Simulation summary

Task: estimate the DFT (r2SCAN) result for a CuAl2-type Fe2B(111) slab.
Answer: work function 4.31 eV
In experiments on Fe2B (I4/mcm), the work function is 3.3 eV.

Q: What does DFT (r2SCAN) give for a Bi2TlRb2F10(010) slab in Pmmm?
A: The surface energy is 0.23 J/m².

Q: What does DFT (r2SCAN) give for GaMn2Si in P4/mmm?
A: The largest atomic moment is 3.07 μB, the magnetisation is 0.00 T, the size of the spin polarisation at Fermi level is 0.00 % and the lead of parallel spins over the best other order is -70 meV per magnetic atom.

Task: estimate the DFT (r2SCAN) result for Al24MnTi7 in P4/mmm.
Answer: net moment 0.00 μB per atom